Calculated properties

Calculations on the reaction O-AsCl2* + H2O → O-AsCl(OH)* + HCl (co-reactant's ligand exchange; following O-H* + AsCl3 → O-AsCl2* + HCl; the grafted As is bonded to one O of the surface) on α-cristobalite SiO2(101) with a single-silanol density of 4.9 nm⁻² (lateral cell size 1.63 nm²) with rev-vdW-DF2//r2SCAN+rVV10 (remark: not checked against measurements) yield an adsorption energy prior to reaction (negative values indicate binding) of -0.74 eV, a reaction energy after byproduct desorption, relative to the separated reactants of 0.29 eV, an E_rxn at the preferred site among those considered (non-interacting reactants to non-interacting products) of 0.07 eV, a reaction energy from isolated reactants to adsorbed products (before desorption) of -0.06 eV and a gaseous product desorption energy of 0.34 eV.

With hybrid DFT (HSE06), we obtain for Na on Al's site in wurtzite AlN (P63mc) (charge 0, spin 1, about Cs symmetry, nucleus: N with 4 Al at 1.87 to 1.90 Å, 2.85 Å from the atom with the most spin, mean of 2 alike) a nitrogen-14 hyperfine interaction tensor eigenvalue closest to zero of 0.36 MHz, a ¹⁴N A-tensor eigenvalue of intermediate magnitude of 0.37 MHz, an A(¹⁴N) principal value (largest in magnitude) of 4.75 MHz and a core spin-polarisation contribution to the ¹⁴N Fermi contact term of -1.37 MHz.

With hybrid DFT (HSE06), we obtain for In_Al near the a-Al2O3/a-InGaZnO4 interface (at a depth of 0.2 Å in amorphous InGaZnO4 from interface 1, 5-fold coordinated by O) (remark: one site in one model; a metastable level; involves a charge at which the stack's own anions bond to each other; this method missed its lab check) a Fermi level above the amorphous InGaZnO4 VBM at which charge states +2 and +1 have equal formation energy of 1.70 eV, an E_C − E_t (+2/+1, a-InGaZnO4) of 0.92 eV, a Fermi level above the amorphous Al2O3 VBM at which charge states +2 and +1 have equal formation energy of 1.31 eV and an E_C − E_t (+2/+1, a-Al2O3) of 4.13 eV.

With a mean-field microkinetic model on r2SCAN+rVV10//rev-vdW-DF2 (worse than guessing on published processes), we obtain for thermal ALD of NiSi on Ni/Si-terminated NiSi(010) (axes b < a < c) from NiCp2, then Si2Cl6, then H2 (doses: 10 Pa for 2 s then 100 Pa for 10 s then 100 Pa for 10 s, with 5 s purges) (remark: this model missed its lab check; growth from the precursor alone may be false; the model has no sink for the precursor's carbon, so any that stays limits growth; saturation is unsure, as dense layers rebuild the surface; no growth of NiSi; that may be false, as this functional puts deposition too far uphill) a net number of Ni atoms deposited per unit area per cycle at 100 °C of 0.0052 atoms/nm² and a net number of Si atoms deposited per unit area per cycle at 100 °C of 0.00 atoms/nm².